{"formula": "amorphous InGaZnO4 of low density (4.75 g/cm³)", "case": "In atom (bonded to 5 O and 1 H; to 6 O without the defect; 1.84 Å from the defect) at an O vacancy holding one H (charge -1; as H on metal; the missing O was bonded to 2 In and 1 Zn; nearest metals Zn at 1.8 Å, In at 2.3 Å, In at 2.3 Å, Ga at 3.2 Å and Ga at 3.7 Å)", "xc": "HSE06 on r2SCAN geometries", "remark": "such values missed their lab check, which had only other elements; a learned potential made the glass; metals trap two of the electrons, and in HSE06 such forms are almost never as stable as charge +1", "¹¹⁵In C_Q [MHz]": 337}
{"formula": "amorphous In-Ga-Zn-O (In:Ga:Zn = 3:1:1)", "case": "In atom (neighbours O at 2.07, 2.16, 2.17 and 2.19 Å; H at 1.85 Å; nearest metal In at 3.13 Å; 1.85 Å from the defect) at an O vacancy holding two H (charge 0; as two H on metals; the missing O was bonded to 3 In; nearest metals In at 2.0 Å, In at 2.2 Å, In at 2.5 Å, Zn at 2.6 Å and In at 3.6 Å)", "xc": "HSE06 on r2SCAN geometries", "remark": "such values missed their lab check, which had only other elements; a learned potential made the glass", "¹¹⁵In C_Q [MHz]": 182, "electric field gradient asymmetry parameter": 0.86}